formula  space group  functional  remark  highest optical phonon frequency at Γ [cm^-1]
NaLiTa2O4  R3m  r²SCAN  without LO-TO splitting  686
Ge1 Pd1 S1  P2_13, #198  r2SCAN+rVV10  without LO-TO splitting  340
H3 O7 U1 V1  P2_1/c, #14  r2SCAN+rVV10  without LO-TO splitting  3335
Ba2 N3 V1  Cmce, #64  r2SCAN+rVV10  without LO-TO splitting  919
Bi1 Br2 F1  Cmcm, #63  r2SCAN+rVV10  without LO-TO splitting  382
Ca1 Li1 N1  Pnma, #62  r²SCAN  without LO-TO splitting  627
Ba2Cu2ZrS5  C2/m  r2SCAN+rVV10  without LO-TO splitting  342
Cl1 O2 Pb1 Y1  I4mm, #107  r²SCAN  without LO-TO splitting  494